Calculated properties

Calculations on a freestanding ZrO<sub>2</sub> membrane with (010) faces and 6 cation layers, derived from the polar oIII polymorph (Pca2_1) (polar along c, each face carrying 2 HF per 27 Å² surface cell) with r2SCAN+rVV10 (remark: not checked against measurements; sensitive to the arrangement of H) yield a relative change in interlayer spacing from the bulk value for cation layers 1 and 2 (layer 1 at the face with the higher vacuum level) of 5.3 %, a relative change in interlayer spacing from the bulk value for cation layers 2 and 3 (layer 1 at the face with the higher vacuum level) of -0.9 %, a relative change in interlayer spacing from the bulk value for cation layers 3 and 4 (layer 1 at the face with the higher vacuum level) of 1.4 %, a relative change in interlayer spacing from the bulk value for cation layers 4 and 5 (layer 1 at the face with the higher vacuum level) of -1.1 % and a relative change in interlayer spacing from the bulk value for cation layers 5 and 6 (layer 1 at the face with the higher vacuum level) of 6.0 %. Calculations on the transition state of the gas-phase reaction HfCp2Cl2 + SiH3NHSiH3 → Hf(N(SiH3)2)Cp2Cl + HCl (singlet path; second reactant: a molecular model of an imide bridge; surface modeled: silicon nitride) with ωB97X-D3(BJ) yield a Hf···Cl separation in the bond undergoing cleavage of 3.88 Å, a Mayer bond order of the breaking Hf–Cl bond of 0.16, a H···N separation in the bond undergoing cleavage of 1.38 Å, a Mayer bond order of the breaking H–N bond of 0.26, a Hf-N distance (forming bond) of 2.19 Å and a Mayer bond index for the forming Hf-N bond of 0.68. With rev-vdW-DF2, we obtain for the Si-terminated MoSi<sub>2</sub>(10-11) slab (hexagonal bulk structure) with SiFI adsorbed (remark: this method missed its lab check; the surface itself rearranges) a formation energy referenced to gas-phase HF, SiH<sub>4</sub>, HI and H<sub>2</sub> of -2.98 eV. With r2SCAN+rVV10, we obtain for wurtzite AlN containing 16.7 at.% gallium relative to total cations (zero pressure, one Al<sub>40</sub>Ga<sub>8</sub>N<sub>48</sub> SQS) (remark: this method missed its lab check) an ε∞ (E ⊥ c) of 4.37 and a high-frequency relative permittivity ε<sub>∞</sub> along c of 4.55. With a collision-limit estimate on ωB97M(2)//PBE0-D3(BJ), we obtain for the gas-phase reaction Ga(NEt2)3 → Ga(NEt2)2 + NEt2 (remark: not checked against measurements) a log10 of an upper bound on the high-pressure rate constant in s⁻¹ at 200 °C of -14.1, a log10 of an upper bound on the high-pressure rate constant in s⁻¹ at 300 °C of -8.0 and a log10 of an upper bound on the high-pressure rate constant in s⁻¹ at 400 °C of -3.8. With r2SCAN+rVV10//rev-vdW-DF2, we obtain for Ru(CH<sub>2</sub>C(CH)CH<sub>2</sub>)(CO)<sub>3</sub>* → Ru(CO)<sub>3</sub>* + CH<sub>2</sub>C(CH)CH<sub>2</sub>* on Ru(10-11) (remark: the same calculation in rev-vdW-DF2 missed its lab check; only an estimate, as no saddle converged) a forward barrier E<sub>a</sub>,fwd, referenced to the adsorbed reactant of 0.42 eV. With ωB97M-V//ωB97X-D3(BJ), we obtain for gaseous n-C3F7OCF=CF2 (name: perfluoro(propyl vinyl ether)) a C 2p component of the MO emptied upon vertical ionization of 56 %, a F 2p component of the MO emptied upon vertical ionization of 29 %, an O 2p component of the MO emptied upon vertical ionization of 6 %, a fraction of the orbital vacated by vertical ionization not spanned by the occupied free-atom shells of 8 % and a root-mean-square orbital radius r<sub>rms</sub> of the electron removed by vertical ionization of 1.5 Å. Calculations on an O vacancy (charge +1; the missing O was bonded to 3 Ga; nearest metals Ga at 1.7 Å, Ga at 1.7 Å, Ga at 2.5 Å, Ga at 3.1 Å and Ga at 3.1 Å) in amorphous Ga<sub>2</sub>O<sub>3</sub> (a-Ga<sub>2</sub>O<sub>3</sub>) with r2SCAN (remark: not checked against measurements; a learned potential made the glass; this form is never the stable one in HSE06) yield a standard deviation of the full EPR spectrum due to In, Ga and H hyperfine splittings of 90.1 mT, a second-moment width √M<sub>2</sub> of the full In, Ga and H ESR hyperfine envelope omitting the nucleus with the largest share of M<sub>2</sub> of 33.3 mT and a normalized participation ratio of the spin density (~180-atom cell) of 0.038. Calculations on wurtzite GaN with 12.5% Sr and 12.5% Hf on the cation sublattice (zero pressure, one Ga<sub>36</sub>Sr<sub>6</sub>Hf<sub>6</sub>N<sub>48</sub> SQS) with r2SCAN+rVV10 yield an average Bader charge of Ga of 1.63 e, an average Bader charge of Hf of 2.32 e, an average Bader charge of Sr of 1.44 e and an average Bader charge of N of -1.69 e. Calculations on the reaction Mo(CO)6 → MoC6O6(NH2)* (in which the surface's Si-N bond parts, with what it took from the surface in brackets) at a full inhibitor layer of butanoic acid (bound by nPrCOOH + NH2* → C4H7O2* + NH3; 4.3 per nm²), less one molecule per cell, on non-crystalline Si<sub>3</sub>N<sub>4</sub> with 4.3 surface NH<sub>2</sub> and 4.3 surface NH per square nanometer (10 Pa gas pressure, 1.16 nm² cell) with transition-state theory on r2SCAN+rVV10 (remark: not checked against measurements; its edge-sharing tetrahedra may be unusually reactive; one patch of a glass that a learned potential made; the slab has a lower form; with estimated vibrations) yield a log10 of the net rate per site in s⁻¹ at 150 °C, ignoring competing reactions of -14.7, a log10 of the net rate per site in s⁻¹ at 250 °C, ignoring competing reactions of -12.0 and a log10 of the net rate per site in s⁻¹ at 350 °C, ignoring competing reactions of -10.5. Calculations on an isolated pair of neutral Ca and Sb atoms (lowest electronic state found, classical scattering by the repulsive part of the potential, Ca striking Sb at rest, by laboratory energy) with scalar-relativistic r2SCAN (remark: not checked against measurements) yield a nuclear stopping power per unit atomic number density at 133 eV of 238 eV Å², a nuclear stopping power per unit atomic number density at 399 eV of 422 eV Å², a nuclear stopping power per unit atomic number density at 1329 eV of 712 eV Å² and a nuclear stopping power per unit atomic number density at 3987 eV of 1060 eV Å². With PBEsol on r2SCAN geometries, we obtain for Na substituted at the Ta position in non-crystalline TaC (site-averaged) (remark: not checked against measurements; a learned potential made the glass; some hops end in hardly any well; only 2 sites gave a value; sites were chosen for an easy hop of the host's atom) a vacancy exchange barrier with a neighboring Ta vacancy of 0.54 eV. Calculations on the elementary step CH_ads → C<sub>ads</sub> + H_ads at the Al-terminated RuAl(100) surface with rev-vdW-DF2 (remark: the barrier may be too low, as DFT didn't follow the whole path) yield a length of the breaking C-H bond in the transition state of 1.67 Å, a magnitude of the imaginary frequency at the transition state in the rigid-slab approximation of 676 cm^-1, a transition-state net Bader charge of the adsorbate of -1.93 e and a zero-point energy correction to the forward activation energy of -0.09 eV. With PBE0-D3(BJ)//ωB97X-D3(BJ), we obtain for gas-phase PH<sub>3</sub>⁺ formation via e⁻ + SnCl<sub>4</sub>(PH<sub>3</sub>) → SnCl<sub>4</sub> + PH<sub>3</sub>⁺ + 2e⁻ (remark: not checked against measurements) a 0 K thermochemical limit for the reaction of 9.88 eV. Calculations on the reaction Mo(C6H6)* → Mo* + C6H6* on Mo(110) precovered with 4.5 CN per nm² (slab cell with a surface area of 1.12 nm²) with r2SCAN+rVV10//rev-vdW-DF2 (remark: the same calculation in rev-vdW-DF2 missed its lab check on clean surfaces' barriers; the layer rearranges into a higher form than its reference, and a lower one may exist; only an estimate, as no saddle converged) yield a forward barrier E<sub>a</sub>,fwd, referenced to the adsorbed reactant of 2.66 eV and a reverse activation barrier from the separately adsorbed products of 2.28 eV. Calculations on gaseous FeH2(CO)2⁻ (doublet, anion of: dicarbonyldihydridoiron) with ωB97X-D3(BJ) yield a stockholder (Hirshfeld) charge on Fe of -0.14 e, a Hirshfeld atomic charge of each H of -0.17 e, a Hirshfeld charge per carbonyl ligand of -0.26 e, a Hirshfeld ρ<sub>s</sub>(Fe) of 1.42, a Hirshfeld spin population per H atom of -0.02 and a Hirshfeld spin population on each CO ligand of -0.19.